Calculated properties

Within DD-RSH-CAM, the point defect Fe_Ga in beta-Ga₂O₃ (Wyckoff position 4i, 6-fold coordinated by O, average bond length 2.00 Å) (remark: the carriers may be the host's own; a charge may not be stable; this method missed its lab check on levels) is found to have an emission linewidth at 300 K for electron capture by the +3 charge state of 0.68 eV. the surface dissociation step CHOH* + * → COH* + H* on Al/Sc-terminated Al₃Sc(111) was studied in rev-vdW-DF2 (remark: this method missed its lab check), where its forward barrier Ea,fwd, referenced to the adsorbed reactant equals 1.34 eV. Within r2SCAN+rVV10, an N atom (bonded to 2 H and C, and to Si of the surface) of intact adsorbed tBuNH2 on adsorbate-free Si(100) with buckled Si-Si dimers in a p(2×2) arrangement (adsorption density 0.85 nm⁻²) is found to have a shortest N–H bond of 1.02 Å, a d_max(N–H) of 1.03 Å, a N–C bond length of 1.53 Å, a bond length between adsorbate N and surface Si of 1.95 Å and a height h above the top non-H atom of the adsorbate-free slab of 1.3 Å. OZn was studied in optB88-vdW//rev-vdW-DF2 (remark: not checked against measurements; has imaginary modes), where its ΔGf(200 °C) from Zn(s) and O₂(g, 1 bar), harmonic approximation equals -1.371 eV per atom, its ΔGf(300 °C) from Zn(s) and O₂(g, 1 bar), harmonic approximation equals -1.321 eV per atom and its ΔGf(400 °C) from Zn(s) and O₂(g, 1 bar), harmonic approximation equals -1.271 eV per atom. Within PBE0-D3(BJ), gaseous [BaEt2]2 is found to have a shortest center-to-ligand Ba-C distance of 2.766 Å, a longest barium-carbon distance from centre to ligand of 2.880 Å, an intrinsic atomic orbital charge on the central Ba of 1.87 e, a QTAIM charge on the central Ba of 1.39 e and a M···M distance (M = central atom) of 3.089 Å. The (Zn_Ga + Zn_Ga) complex in GaInO₄Zn (P2/m, #10) (Ga and Zn ordered in rows, charge +1, spin 3/2, about Cs symmetry, nucleus: O with 2 Ga at 1.91 to 2.15 Å and 2 Zn at 1.98 to 2.01 Å, 4.32 Å from the atom with the most spin, mean of 2 alike) was studied in r2SCAN on HSE06 geometries (remark: the sign means little, as η is near 1), where its quadrupolar coupling constant χ of oxygen-17 equals -2.35 MHz. a free pair of neutral tantalum atoms (energies in the center-of-mass system, collision at zero impact parameter, lowest state found) was studied in scalar-relativistic ωB97M-V (remark: not checked against measurements), where its minimum approach distance at an energy of 300 eV equals 0.970 Å, its minimum approach distance at an energy of 1000 eV equals 0.751 Å and its minimum approach distance at an energy of 3000 eV equals 0.573 Å. Within HSE06 ΔSCF on r2SCAN+rVV10 geometries, a C atom (in CH3O3S; bonded to 3 H and S) of the adsorbed product of the step OH* + MeSO3H → O3SMe* + H2O on La₂O₃(0001) (hexagonal, hydroxylated, 10.0 OH/nm²) (adsorption density 0.83 nm⁻²) (remark: not checked against measurements; one of several forms of this termination; the surface is metastable, as it has a lower form; the product may have lower forms; a little less sure, as it converged slowly) is found to have a C 1s core-level shift (CLS) referenced to C with 3 H and one S as bonded neighbors in the free methanesulfonic acid molecule of -1.89 eV. The reaction Cl* + H* → HCl(g) (recombinative desorption) at the two atoms of one dimer (Si-Cl and Si-H) on H-passivated Si(001)-2×1, except at the reaction site, with a single subsurface Ge atom just below that site (lateral cell area of 2.36 nm²) was studied in ωB97M-V//r2SCAN+rVV10 with a CCSD(T) cluster correction (remark: r2SCAN+rVV10 missed its lab check on barriers; no saddle was found), where its activation barrier equals 3.04 eV. Within CCSD(T)//ωB97X-D3(BJ), the bimolecular gas-phase insertion step SiF₂ + Zn(CH₃)₂ → Zn(SiF₂CH₃)(CH₃) is found to have a 298 K reaction enthalpy of -159.1 kJ mol⁻¹. The reaction N-H* + Hf(MeCp)2Me2 → N-Hf(MeCp)Me2* + MeCpH (Hf(MeCp)2Me2 = dimethylbis(methylcyclopentadienyl)hafnium) on AlN(0001) with every outermost Al atom capped, 75% by NH₂ and 25% by NH₃ (slab cell with a surface area of 1.00 nm²) was studied in r2SCAN+rVV10 (remark: this method missed its lab check on barriers; a higher saddle may lie on the way; a lower path may exist; crowded by its periodic images; the polar slab has an unscreened field), where its ΔE‡ (from the adsorbed state) equals 2.62 eV and its apparent activation energy relative to the separated reactants equals 1.88 eV. The point defect Pdᵢ in 3C-CSi (F4̄3m, #216) was studied in r²SCAN, where its Bader charge of the Pd atom in charge state +2 equals -0.53 e, its Bader charge of the Pd atom in charge state +1 equals -0.55 e and its Bader charge of the Pd atom in charge state 0 equals -0.59 e. Within HSE06-D3(BJ)//r2SCAN+rVV10, tricarbonyl(trimethylenemethane)ruthenium adsorbed on a full inhibitor layer of butyltrihydroxysilane (bound by Si(nBu)(OH)3 → SiC4H11O3* + H*; 2.8 per nm²), less one molecule per cell, on methylated amorphous SiO2 (a model of SiOCH), with 2.8 Si-CH3 and 1.4 OH per nm² (1.45 nm² cell) (remark: not checked against measurements; one patch of a glass that a learned potential made; the slab may have a lower form) is found to have an adsorption energy of the intact molecule, negative when bound of -0.81 eV. Within r2SCAN + a Boltzmann size-effect model, Ag (single-crystalline, (111) top surface, I ∥ [101̄], specularity parameter p = 0 at all surfaces) is found to have a thin-film resistivity at 295 K and 5 nm thickness of 7.60 μΩ cm, a thin-film resistivity at 295 K and 10 nm thickness of 4.92 μΩ cm and a thin-film resistivity at 295 K and 20 nm thickness of 3.44 μΩ cm. Within HSE06, two H trapped at one O vacancy in amorphous Ga–Zn–O with an Ga:Zn cation ratio of 1:1 (mean across sites) (remark: a learned potential made the glass; not checked against measurements) is found to have a ΔE per H for filling the vacancy from H₂(g), q = 0 (empty) → 0 (filled), EF = E_CBM (negative = favorable) of 0.10 eV and a ΔE per H for filling the vacancy from H₂(g), q = +2 (empty) → 0 (filled), EF = E_CBM (negative = favorable) of -0.55 eV. Within RPBE, Al in place of Ru at the RuAl(110) / TaN(0001) (WC-type, Ta-terminated) coincidence interface (1.51 nm² per antisite atom, 6:10 surface unit cells, rotation angle 24.7°, misfit strains of 1.6% and -0.5% taken up by TaN) (remark: the same calculation in r2SCAN missed its lab check; an idealized interface, with no sites tried inside the TaN; the conductor would break within itself first) is found to have a Rice–Wang ΔW_sep per antisite atom, antisite on the RuAl fracture surface (negative = embrittling) of -1.15 eV. Within transition-state theory with Eckart tunneling on ωB97M-V//ωB97X-D3(BJ), the gas-phase oxidative addition Pt(CH3)2(cod) + HI → PtH(CH3)2(cod)I (cod: 1,5-cyclooctadiene) (remark: this method missed its lab check on rates; may be far slower at low pressure) is found to have a common logarithm of the high-pressure limiting rate coefficient in cm³ molecule⁻¹ s⁻¹ at 100 °C of -21.3, a common logarithm of the high-pressure limiting rate coefficient in cm³ molecule⁻¹ s⁻¹ at 200 °C of -19.8, a common logarithm of the high-pressure limiting rate coefficient in cm³ molecule⁻¹ s⁻¹ at 300 °C of -18.8 and a common logarithm of the high-pressure limiting rate coefficient in cm³ molecule⁻¹ s⁻¹ at 400 °C of -18.1. Within r2SCAN+rVV10, the tetragonal polymorph of HfO₂ (P42/nmc) with titanium replacing 9.38% of the host cations (0 GPa, Hf₂₉Ti₃O₆₄ quasirandom supercell, single configuration) (remark: not checked against measurements; the tetragonal cell is distorted, and is tetragonal only on average) is found to have a shortest lattice parameter of the pseudocubic cell of 5.029 Å, an intermediate pseudo-cubic cell parameter of 5.046 Å and a max(apc, bpc, cpc) of 5.202 Å. gaseous Al(C2H5)2Cl (10 Pa partial pressure, N₂ buffer gas at 100 Pa) was studied in unimolecular rate theory on ωB97M-V//PBE0-D3(BJ) (remark: this method missed its lab check on main-group rates), where its log10 k_uni (k_uni in s⁻¹, summed over all one-step decomposition channels) at 100 °C equals -7.2, its log10 k_uni (k_uni in s⁻¹, summed over all one-step decomposition channels) at 200 °C equals -3.0, its log10 k_uni (k_uni in s⁻¹, summed over all one-step decomposition channels) at 300 °C equals -0.1, its log10 k_uni (k_uni in s⁻¹, summed over all one-step decomposition channels) at 400 °C equals 1.8 and its decomposition temperature at a total one-step unimolecular rate of 0.01 s⁻¹ equals 230 °C. Within scalar-relativistic LDA, the Cr–Kr pair (neutral atoms, isolated) (lowest electronic state found, relative to the separated-atom limit) (remark: not checked against measurements) is found to have a potential energy of interaction with the atoms 2 Å apart of 2.013 eV, a potential energy of interaction with the atoms 2.2 Å apart of 0.786 eV, a potential energy of interaction with the atoms 2.4 Å apart of 0.263 eV, a potential energy of interaction with the atoms 2.6 Å apart of 0.045 eV, a potential energy of interaction with the atoms 2.8 Å apart of -0.045 eV and a potential energy of interaction with the atoms 3 Å apart of -0.078 eV. w-ZnO:Be with Be at 25% of cation sites ((0001) film, εxx = εyy = +2%, single SQS cell (Zn₃₆Be₁₂O₄₈), single ferroelectric domain) was studied in r²SCAN (remark: not checked against measurements), where its piezoelectric tensor element e33 equals 1.47 C/m2, its piezoelectric tensor element e31 equals -0.38 C/m2, its piezoelectric tensor element e15 equals -0.29 C/m2 and its effective piezoelectric stress coefficient e31,f of a clamped film equals -1.10 C/m2. Within r²SCAN, interstitial Pd in wurtzite GaN (P63mc) (in the lowest form on its migration path) (remark: not checked against measurements) is found to have a P_min (q = 0), lowest principal value of the elastic dipole tensor Pij (P > 0 for expansion) of 21.4 eV, an intermediate eigenvalue of the elastic dipole tensor in charge state 0 (positive for lattice expansion) of 24.5 eV and a maximum eigenvalue of the elastic dipole tensor Pij for q = 0 (positive = expansive) of 30.8 eV. a 4-layer stack of MoSe2 in AbA BcB CbC AcA stacking (sites lettered from the bottom, anions in capitals) was studied in rev-vdW-DF2 (remark: not checked against measurements), where its valence band edge Ev relative to the vacuum above the top surface equals -5.198 eV and its conduction band minimum relative to the top vacuum level equals -4.260 eV. Within r²SCAN, substitutional H (H_Si) in the off-centre configuration in Si₂Ti (Cmcm, #63) (Si site, Wyckoff 4c, nearest neighbor Si, dNN = 2.38 Å) (remark: not checked against measurements) is found to have a formation energy relative to the most stable H site in the extreme Ti-rich limit, where a native defect has zero formation energy of 0.00 eV, a formation energy relative to the most stable H site in the extreme Si-rich limit, where a native defect has zero formation energy of 0.58 eV and a formation energy relative to the most stable H site, at the midpoint of the chemical potential range of 0.00 eV. the aqueous oxidation of the Si-H bond of Si(NH2)3-H (a cluster model of hydrogen-rich nitride or polysilazane) by HO2⁻ (1 M etchant, +3 explicit H2O, multi-step oxidation) was studied in LC-ωPBE-D3(BJ)/SMD//B3LYP-D4 (remark: this method missed its lab check; the change with temperature is unreliable), where its log10 of the per-bond transition state theory rate in s⁻¹ at 80 °C in 1 M etchant equals -1.9. Within rev-vdW-DF2, tetragonal MoSi₂(112) slab with Si termination and a CH₃C adsorbate layer (lateral cell area: 1.24 nm²) is found to have a surface work function at 0.8 adsorbates/nm² of 4.39 eV, a mean Bader charge per adsorbate at 0.8 per nm² of -1.59 e, a surface work function at 2.4 adsorbates/nm² of 4.12 eV, a mean Bader charge per adsorbate at 2.4 per nm² of -1.62 e, a surface work function at 9.7 adsorbates/nm² of 3.33 eV and a mean Bader charge per adsorbate at 9.7 per nm² of -1.74 e. Within LDA, polar orthorhombic (Pca21) HfO2 with Ce on 6.25% of the cation sites ((111) film at +3% biaxial strain, one quasi-random Hf30Ce2O64 cell, single domain, axis 1 the long one and 3 along the polarization as counted from fluorite) (remark: not checked against measurements) is found to have an elastic tensor component C11 of 300 GPa, an elastic tensor component C22 of 379 GPa, an elastic tensor component C33 of 374 GPa, an elastic tensor component C23 of 117 GPa, an elastic tensor component C13 of 85 GPa and an elastic tensor component C12 of 109 GPa. Within RPBE//rev-vdW-DF2, CH₃CHC_ad → CH₂CHC_ad + H_ad on Al-terminated γ-TiAl (110) (remark: not checked against measurements) is found to have a reaction energy for separately adsorbed reactants and products of 0.09 eV. An O atom (bonded to 2 Ga and 1 Zn at 1.82 to 1.94 Å) in In-Ga-Zn oxide (amorphous, 1:4:1 metal atomic ratio) (quenched, defect-free, sample ID 1) was studied in HSE06 on r2SCAN geometries (remark: such values missed their lab check; a learned potential made the glass), where its nuclear quadrupole coupling constant C_Q of ¹⁷O equals 5.82 MHz. Within r2SCAN+rVV10//rev-vdW-DF2, IrF₅/Ir(211) (remark: the same calculation in rev-vdW-DF2 missed its lab check) is found to have a ΔE_ads (negative for stable adsorption) of -5.21 eV and a formation energy, ΔE_form, using solid Ir, HF gas and H₂ gas as references of 1.12 eV. Within B2GP-PLYP-D3(BJ)//ωB97X-D3(BJ), the gas-phase dissociation TiCl(OEt) → TiCl + OEt (remark: not checked against measurements; a structure keeps a stray imaginary mode) is found to have a bond dissociation energy at 0 K of 4.95 eV. Within HSE06, Lu3Pd2Ga9 (Immm) (r2SCAN structure, axes a < b < c) is found to have a Sharvin conductance per unit area through the (111) plane of 0.212 ×10¹⁵ S/m².